First-principles data

1. antipolar o-ZrO<sub>2</sub> (100) film (Pbca, freestanding, 6 cation layers thick), orientation given for a 10.1 × 5.3 × 5.1 Å bulk cell, top and bottom each with 2 × (O exchanged for 2 F) per 27 Å²: HSE06 on r²SCAN+rVV10 geometries (remark: not checked against measurements; the k-mesh can miss a band edge) ionization energy averaged over both surfaces 8.60 eV, mean electron affinity of the two faces 3.28 eV, calculated band gap E<sub>g</sub> (counting any surface states) 5.32 eV
2. vacuum-separated Hf<sub>0.5</sub>Zr<sub>0.5</sub>O<sub>2</sub> (001) slab containing 6 cation planes and constructed from the non-centrosymmetric orthorhombic structure (space group Pca2_1), polar axis c, Hf and Zr in alternate planes, with 2 × (OH⁻ added on the positive face and H⁺ added on the negative face) per 26 Å² cell, faces named by its polarization as cut: one-shot HSE06 on r²SCAN+rVV10 orbitals and geometries (remark: not checked against measurements; the film left that phase as it relaxed, and what it became depends on the search; sensitive to the arrangement of H; the k-mesh can miss a band edge) ionization potential E<sub>vac</sub> − E<sub>VBM</sub> at the positively polarized surface 7.96 eV, E<sub>vac</sub> − E<sub>VBM</sub> at the negative polar surface 7.96 eV, EA (positive polar face) 2.31 eV, electron affinity of the negative polar surface 2.31 eV, calculated band gap E<sub>g</sub> (counting any surface states) 5.65 eV